Calculated properties

r²SCAN+U run on CoFe₇Si₄O₁₆ [Pc, no. 7] finished: maximum magnetic moment on an individual atom = 3.49 μ_B, magnetization = 0.00 T, FM stabilisation energy against the most favourable competing order = -13 meV per magnetic atom